formula; symmetry; theory; result
tetragonal Y2NiSb4; No. 115; r2SCAN+rVV10; "real dielectric function ε_1(633 nm) -3.7; imaginary part of the dielectric constant at a wavelength of 633 nm 9.0"
triclinic C18H18N8NiO2; No. 2; r2SCAN+rVV10 shifted to the HSE06 gap; "zero-frequency electronic refractive index 1.72; electronic part of the relative permittivity (ε_el) 2.97; refractive index at 589 nm 1.75; birefringence Δn at long wavelengths 0.124; birefringence at 589 nm 0.131; Abbe number 34"
monoclinic arsenious sulfide; No. 12; r2SCAN+rVV10; "n-type DOS effective mass 1.3 m_0; conduction band effective density of states N_c at room temperature 3.7e+19 cm^-3; CB1–CB2 separation 0.05 eV; hole effective mass 0.70 m_0; valence band DOS mass 1.9 m_0; 300 K effective density of valence-band states N_V 6.8e+19 cm^-3"
Cs2MgBr3Cl; Immm; r2SCAN+rVV10; electron effective mass 0.39 m_0